Relaxed structures from a DFT study of an O vacancy near the interface of orthorhombic HfO2(100) on amorphous Al2O3

They can include metastable forms and reference structures, such as a clean host or a free molecule. Learned potentials proposed many of the starting structures, and made any amorphous part.

A periodic cell (Al108Hf100O361), relaxed in HSE06:
569
Lattice="11.312 11.2991 0 -11.2096 11.2991 0 0 0 24.4026" pbc="T T T"
O 7.133 15.224 0.028
O -2.724 6.203 0.127
O -7.646 8.141 0.11
O 3.625 8.132 0.142
O -6.779 10.724 0.087
O 4.474 10.689 0.055
O -4.947 12.795 0.099
O 6.297 12.799 0.108
O 1.339 3.386 0.156
O 1.332 14.749 0.158
O 6.875 8.625 0.332
O -4.289 8.811 0.322
O 10.011 10.038 0.303
O -1.286 10.052 0.316
O -6.542 15.661 0.272
O 4.708 15.726 0.28
O -0.203 6.501 0.533
O -2.139 13.529 0.531
O 9.056 13.524 0.542
O -0.291 17.785 0.527
O -9.463 10.95 0.551
O 1.911 11.021 0.595
Hf -4.798 10.857 0.881
Hf 6.408 10.882 0.883
Hf -2.458 4.292 1.121
Hf 4.102 6.332 1.083
Hf -9.323 12.964 1.131
Hf 1.964 13.025 1.136
Hf -2.43 15.532 1.089
Hf 4.175 17.644 1.065
Hf -0.219 8.421 1.187
Hf -0.144 19.675 1.202
Hf 1.017 5.079 1.406
Hf 3.254 9.667 1.446
Hf -5.69 14.22 1.435
Hf 1.062 16.393 1.425
Hf -3.762 7.266 1.525
Hf -8.001 9.687 1.461
Hf -1.309 11.872 1.479
Hf 9.873 11.93 1.546
Hf 5.586 14.254 1.465
Hf -3.584 18.678 1.682
O -7.456 13.074 1.829
O 3.82 13.095 1.867
O 5.996 6.234 2.019
O -3.099 10.925 1.993
O 8.153 10.855 1.97
O 1.598 19.825 2.048
O -0.699 4.043 2.087
O 1.535 8.55 2.069
O -0.66 15.35 2.062
O -5.358 6.227 2.244
O -1.862 7.933 2.386
O 0.419 1.154 2.486
O 2.75 5.618 2.514
O 5.09 10.142 2.469
O -6.169 10.161 2.468
O 0.494 12.444 2.474
O -3.91 14.708 2.478
O 2.826 16.926 2.525
O -1.743 19.257 2.463
O 7.348 14.711 2.55
O 3.853 7.922 2.738
O -7.414 7.963 2.728
O -5.177 12.518 2.742
O 6.1 12.497 2.727
O 1.657 14.699 2.743
O -2.831 16.959 2.716
O 1.612 3.376 2.756
O -2.934 5.664 2.773
O -0.662 10.201 2.784
O -0.62 21.528 2.799
O 0.382 6.342 3.137
O -8.603 10.863 3.137
O 0.439 17.66 3.113
O -4.147 8.528 3.188
O 2.682 10.834 3.18
O -1.82 13.022 3.203
O 9.417 13.019 3.24
O 4.934 15.244 3.208
O -6.329 15.291 3.156
O 7.133 8.557 3.262
Hf -2.446 9.64 3.689
Hf -6.863 11.913 3.717
Hf 4.388 11.923 3.714
Hf -0.123 14.164 3.738
Hf -0.165 2.883 3.761
Hf -4.69 5.109 3.833
Hf 2.094 7.391 3.763
Hf 8.847 9.688 3.767
Hf -4.637 16.394 3.763
Hf 2.17 18.693 3.777
Hf -3.658 13.099 4.044
Hf 3.062 4.065 4.082
Hf -1.422 6.337 4.067
Hf -5.944 8.606 4.091
Hf 5.285 8.625 4.099
Hf 0.838 10.846 4.086
Hf -10.429 10.86 4.09
Hf 7.567 13.138 4.081
Hf 3.116 15.364 4.098
Hf -1.345 17.625 4.097
O 5.426 6.545 4.618
O -3.553 11.057 4.647
O -8.025 13.309 4.619
O 3.219 13.305 4.622
O 0.993 20.117 4.642
O -1.304 4.31 4.67
O -5.835 6.566 4.709
O 0.95 8.813 4.656
O 7.707 11.08 4.664
O -1.24 15.609 4.657
O 0.159 1.288 5.117
O 2.416 5.805 5.107
O -2.067 8.082 5.076
O -6.58 10.352 5.118
O 4.679 10.362 5.131
O 0.215 12.585 5.104
O -4.289 14.839 5.105
O 2.46 17.109 5.117
O -2.013 19.383 5.1
O 6.955 14.839 5.181
O -3.151 17.114 5.323
O 1.305 3.537 5.374
O -3.203 5.813 5.359
O -7.722 8.086 5.364
O 3.556 8.082 5.364
O -0.936 10.335 5.376
O 10.316 10.34 5.384
O -5.417 12.585 5.367
O 5.831 12.592 5.37
O 1.355 14.835 5.373
O -0.19 6.548 5.82
O -4.69 8.815 5.838
O 6.554 8.811 5.849
O -9.179 11.049 5.836
O -2.408 13.327 5.819
O 8.85 13.334 5.84
O -6.89 15.57 5.818
O 4.357 15.572 5.843
O -0.13 17.846 5.818
O 2.072 11.044 5.85
Hf -2.556 4.076 6.397
Hf 4.214 6.324 6.365
Hf -0.3 8.598 6.371
Hf -4.772 10.853 6.381
Hf 6.476 10.857 6.392
Hf -9.265 13.087 6.379
Hf 1.993 13.082 6.377
Hf -2.51 15.369 6.371
Hf 4.261 17.632 6.392
Hf -0.244 19.899 6.384
Hf 0.961 5.121 6.708
Hf -3.53 7.388 6.706
Hf 3.248 9.65 6.74
Hf -8.007 9.653 6.735
Hf -1.268 11.911 6.698
Hf 9.986 11.923 6.718
Hf -5.74 14.152 6.714
Hf 5.518 14.158 6.741
Hf 1.015 16.407 6.715
Hf -3.476 18.688 6.699
O 6.052 6.22 7.222
O -0.728 3.962 7.298
O -5.21 6.223 7.258
O 1.527 8.536 7.289
O -2.971 10.771 7.306
O 8.286 10.769 7.31
O -7.445 12.999 7.292
O 3.812 12.994 7.298
O -0.686 15.26 7.286
O 1.579 19.838 7.288
O 0.465 1.119 7.716
O 2.74 5.647 7.682
O -1.758 7.922 7.748
O 0.511 12.415 7.712
O -3.974 14.702 7.716
O 2.783 16.938 7.701
O -6.217 10.165 7.791
O 5.042 10.164 7.801
O 7.294 14.698 7.761
O -1.702 19.222 7.751
O -2.791 16.944 7.949
O 1.614 3.375 8.022
O -2.841 5.644 7.967
O -7.37 7.914 7.975
O 3.896 7.913 7.974
O -0.638 10.156 7.985
O -5.085 12.438 8.015
O 6.175 12.436 8.021
O 1.657 14.672 8.021
O -0.588 21.458 7.989
O 0.444 17.552 8.447
O 0.398 6.247 8.452
O -4.095 8.472 8.462
O 7.167 8.463 8.461
O 2.697 10.748 8.502
O -8.565 10.754 8.495
O -1.835 13.045 8.469
O 9.43 13.044 8.485
O -6.314 15.257 8.47
O 4.945 15.257 8.487
Hf -0.187 2.849 9.021
Hf -4.655 5.126 8.996
Hf 2.127 7.348 8.978
Hf -2.427 9.666 9.047
Hf -6.832 11.87 9.026
Hf 4.426 11.867 9.032
Hf -0.145 14.143 9.012
Hf -4.605 16.426 8.975
Hf 2.17 18.649 8.982
Hf 8.829 9.668 9.054
Hf 3.099 3.987 9.345
Hf -1.408 6.354 9.337
Hf -10.429 10.766 9.285
Hf 0.829 10.76 9.281
Hf 3.14 15.288 9.349
Hf -1.363 17.657 9.334
Hf -5.887 8.537 9.388
Hf 5.374 8.537 9.389
Hf -3.631 13.124 9.4
Hf 7.627 13.13 9.415
O -5.908 6.497 9.819
O 5.357 6.493 9.809
O 0.941 8.755 9.906
O 3.236 13.25 9.918
O -8.024 13.25 9.921
O 0.988 20.059 9.905
O -1.234 4.328 9.988
O -3.568 11.103 9.961
O 7.693 11.106 9.968
O -1.183 15.631 9.975
O 2.452 5.715 10.216
O 2.49 17.016 10.222
O 0.197 1.194 10.279
O 0.247 12.488 10.274
O -4.216 14.87 10.315
O -1.993 8.083 10.396
O 7.023 14.867 10.354
O -1.944 19.387 10.398
O -3.229 5.848 10.52
O -6.533 10.302 10.489
O 4.728 10.3 10.497
O -3.179 17.154 10.512
O -7.748 8.031 10.63
O 3.52 8.03 10.635
O -0.982 10.38 10.593
O 10.274 10.386 10.598
O 1.304 3.466 10.693
O -5.49 12.629 10.689
O 5.77 12.623 10.693
O 1.353 14.76 10.686
O -4.53 8.848 11.009
O 6.738 8.852 11.008
O -2.364 13.312 11.15
O -0.188 6.58 11.173
O -9.165 10.884 11.175
O 2.097 10.878 11.182
O 8.895 13.314 11.161
O -6.864 15.521 11.204
O 4.384 15.526 11.209
O -0.144 17.883 11.171
Hf -9.344 12.858 11.494
Hf 1.92 12.853 11.489
Hf -2.669 4.134 11.637
Hf 4.09 6.255 11.598
Hf -0.241 8.705 11.622
Hf -2.619 15.436 11.62
Hf 4.137 17.558 11.599
Hf -0.196 20.007 11.623
Hf -4.766 10.812 11.68
Hf 6.492 10.811 11.689
Hf 0.797 5.026 11.884
Hf -3.417 7.379 11.938
Hf 0.849 16.325 11.874
Hf -3.365 18.679 11.942
Hf -7.881 9.509 12.086
Hf 3.385 9.506 12.096
Hf -1.239 11.903 12.143
Hf 10.019 11.904 12.155
Hf -5.893 14.026 12.191
Hf 5.379 14.034 12.182
O -5.375 6.779 12.331
O 5.885 6.786 12.328
O -0.856 4.089 12.643
O -0.812 15.386 12.627
O 2.365 5.888 12.708
O -2.862 10.623 12.666
O 8.395 10.631 12.689
O -7.809 13.262 12.722
O 3.455 13.265 12.713
O 2.41 17.201 12.702
O 1.496 8.494 12.764
O 1.546 19.799 12.758
O 0.393 1.629 12.905
O 0.448 12.922 12.898
O -4.121 14.678 12.937
O 7.142 14.675 12.953
O -2.956 5.679 13.074
O -1.612 8.047 13.096
O -0.199 10.299 13.081
O -2.908 16.976 13.072
O -1.563 19.354 13.102
O -0.145 21.605 13.081
O -6.066 9.777 13.16
O 5.199 9.775 13.167
O -5.103 12.221 13.185
O 6.156 12.224 13.195
O -7.454 7.686 13.389
O 3.808 7.681 13.396
O -3.891 8.207 13.817
O 7.365 8.212 13.82
O 1.409 15.171 13.845
O -1.87 1.939 13.906
Al -0.338 2.956 13.934
O 1.364 3.848 13.896
Al -5.651 7.755 13.867
Al 5.611 7.751 13.876
O -8.402 10.407 13.869
O 2.861 10.396 13.886
O -1.816 13.236 13.889
Al -0.282 14.252 13.915
Al 2.109 7.126 14.02
Al -2.606 9.466 14.043
Al 2.158 18.432 14.011
Al 8.64 9.471 14.066
Al 2.931 14.2 14.124
O -6.801 15.073 14.103
O 4.464 15.075 14.096
Al 1.191 9.866 14.165
Al -8.322 14.178 14.152
Al 1.243 21.176 14.16
Al -3.318 14.008 14.336
O 0.321 6.333 14.43
Al 7.93 13.994 14.357
O 0.373 17.639 14.433
Al -3.599 5.716 14.715
Al -1.115 7.316 14.706
Al -3.543 17.012 14.718
Al -1.06 18.627 14.707
O 5.914 6.045 14.776
O -5.346 6.057 14.782
Al -4.825 11.631 14.811
Al 6.421 11.622 14.82
Al -7.056 9.914 14.968
Al 4.194 9.898 14.999
Al 4.458 5.14 15.177
O -3.494 10.513 15.225
Al 4.522 16.433 15.176
O 2.754 5.795 15.331
O 1.583 8.382 15.265
O 7.759 10.516 15.262
O 2.813 17.082 15.324
O 1.633 19.69 15.254
O -3.218 4.118 15.399
Al 0.976 4.94 15.39
O -1.256 9.009 15.368
O -3.137 15.414 15.402
Al 1.029 16.232 15.369
O -1.206 20.321 15.373
O -6.018 8.485 15.458
O 5.247 8.477 15.473
O -4.247 13.115 15.486
O 7.01 13.094 15.512
O -8.832 13.379 15.525
O 2.35 13.436 15.49
O -0.498 3.855 15.575
O -10.485 10.943 15.603
O 0.777 10.93 15.603
O -0.432 15.137 15.558
O -2.353 6.551 15.716
O -2.31 17.874 15.707
O -6.201 11.273 15.781
O 5.055 11.259 15.802
Al 1.706 12.216 16.444
O -8.042 9.917 16.489
O 3.225 9.883 16.521
Al -9.509 12.176 16.475
Al -1.94 3.99 16.631
Al -0.277 9.913 16.559
Al -1.855 15.249 16.639
Al -0.237 21.236 16.554
O 4.43 4.85 16.929
Al 2.205 8.581 16.93
Al -3.071 10.251 16.917
O 4.491 16.146 16.927
Al 2.259 19.906 16.908
Al -5.162 8.092 16.958
Al 6.09 8.102 16.985
Al 8.171 10.272 16.964
O -2.223 2.325 17.243
O 1.174 5.208 17.214
Al -3.904 13.271 17.18
Al 7.34 13.254 17.211
O 1.223 16.514 17.19
O -3.426 8.579 17.287
O 7.828 8.593 17.305
O -2.16 13.601 17.283
O -4.637 6.419 17.412
O -1.476 10.849 17.41
O 9.784 10.878 17.432
Al 2.976 16.934 17.447
O -4.579 17.718 17.39
Al 2.925 5.638 17.49
Al -6.91 10.931 17.465
Al 4.334 10.934 17.487
Al -2.681 18.151 17.632
O 0.511 1.407 17.701
Al -2.735 6.842 17.656
O -3.958 11.57 17.716
O 0.524 12.716 17.685
O 3.14 18.657 17.732
O 3.092 7.355 17.785
O 0.71 9.1 17.782
O 7.319 11.575 17.818
O -8.381 11.949 17.837
O 2.874 11.992 17.761
O 0.773 20.445 17.772
O 5.31 9.339 17.935
O -5.929 9.356 17.884
Al -5.289 16.133 17.882
Al 5.975 16.121 17.902
O -2.347 5.043 17.983
O -4.787 14.482 17.953
O 6.457 14.47 17.953
O -2.249 16.351 17.958
Al -1.151 1.234 18.13
Al -1.119 12.469 18.22
O -0.913 18.432 18.223
O -0.971 7.094 18.257
Al 0.231 5.812 18.601
Al 0.283 17.14 18.561
O -6.166 11.464 19.044
O 5.083 11.454 19.071
Al -9.538 12.406 19.133
Al 1.715 12.432 19.073
O 3.097 5.319 19.295
Al 0.038 8.289 19.292
O 3.159 16.64 19.272
Al 0.096 19.619 19.258
Al -4.294 11.366 19.44
O 1.214 6.958 19.508
O 1.27 18.293 19.461
Al -6.255 9.235 19.585
Al 4.952 9.229 19.638
Al 6.926 11.326 19.56
O -5.39 16.239 19.637
O -1.136 2.05 19.745
O 1.644 2.838 19.729
O -3.319 6.781 19.728
O 1.723 14.174 19.697
O -0.393 16.029 19.736
O 5.874 16.223 19.664
O -3.246 18.101 19.663
Al 3.114 18.541 19.714
O -0.478 4.689 19.756
Al 3.06 7.224 19.809
O -6.293 7.48 19.841
O -8.042 9.193 19.806
O 0.507 11.164 19.827
O -1.04 13.424 19.766
O 4.987 7.468 19.913
O 3.186 9.185 19.937
O -10.7 11.165 19.905
O -2.439 11.49 19.938
Al -2.196 16.425 19.911
Al -2.279 5.112 19.956
O -1.506 8.873 20.097
O 8.74 11.43 20.109
O -1.429 20.21 20.081
Al 3.034 3.853 20.221
O -6.788 14.095 20.202
Al 3.106 15.176 20.218
O -3.186 3.654 20.317
Al -4.998 6.446 20.332
Al 6.314 6.432 20.336
O -4.765 9.92 20.339
O -4.417 12.894 20.32
O 4.474 14.096 20.302
Al -4.97 14.641 20.342
O -3.129 14.995 20.301
Al 0.047 3.158 20.392
O 2.792 11.884 20.372
Al -6.759 12.358 20.426
O 6.776 12.88 20.416
Al 0.15 14.513 20.39
Al 6.275 14.644 20.434
O 6.405 9.88 20.456
O -8.45 11.873 20.503
Al 4.473 12.334 20.467
Al -1.016 10.551 20.565
Al 10.251 10.588 20.585
Al -2.631 13.276 20.615
Al -9.194 10.23 20.706
Al 1.97 10.3 20.727
Al 8.583 13.225 20.655
O 0.791 8.932 20.928
O 0.868 20.248 20.921
Al -2.333 18.986 21.063
Al -2.386 7.666 21.151
O -1.853 17.32 21.484
O -1.967 5.97 21.566
O 3.15 7.051 21.813
O 3.043 18.485 21.794
O 2.525 4.242 21.928
O -6.196 11.58 21.945
O 2.583 15.607 21.918
O 4.866 11.437 21.975
O -4.559 17.329 22.005
O 0.182 2.752 22.107
O -4.897 6.237 22.06
Al -4.919 10.225 22.078
O 0.27 14.125 22.113
O 7.697 8.527 22.161
O -3.53 8.642 22.16
Al 6.088 9.968 22.223
O -5.149 14.67 22.186
O -0.941 10.615 22.308
O 10.319 10.622 22.34
O 6.197 14.796 22.26
O 0.511 6.341 22.439
Al 0.371 8.098 22.403
O -8.513 10.092 22.403
O 8.733 13.349 22.429
O -2.507 13.368 22.394
Al 0.399 19.394 22.358
O -6.014 8.867 22.476
O 2.063 10.693 22.468
O 0.532 17.642 22.452
Al 2.157 5.857 22.645
Al 2.189 17.194 22.642
O -1.365 8.015 22.818
Al -7.7 8.547 22.794
O -1.321 19.35 22.778
Al 1.762 2.958 22.9
Al 4.311 7.969 22.891
Al 1.844 14.327 22.925
Al -4.783 7.751 23.137
Al -7.558 11.449 23.091
Al -2.255 9.703 23.207
Al 8.943 9.68 23.175
Al 3.52 11.456 23.161
Al -1.194 17.36 23.209
Al -1.229 6.04 23.285
Al 6.966 7.326 23.299
O -3.764 10.826 23.308
Al -4.029 13.727 23.28
Al 7.244 13.767 23.343
Al -5.338 16.114 23.27
Al -1.129 2.501 23.437
O 7.386 10.678 23.354
O -8.491 12.893 23.4
Al -1.049 13.815 23.411
Al 6.042 16.245 23.387
O 2.877 13.062 23.511
Al 0.601 10.737 23.57
O -1.317 15.616 23.736
O -1.274 4.268 23.781
O 5.316 6.568 23.762
O 0.881 20.217 23.809
Al 0.359 21.975 23.791
O 0.819 8.934 23.853
O -0.151 1.104 24.218
O -0.034 12.398 24.163
O -5.431 6.584 24.287
O -4.118 15.228 24.318
O -2.937 17.716 24.303
O 2.411 5.782 24.372
O 2.43 17.138 24.377
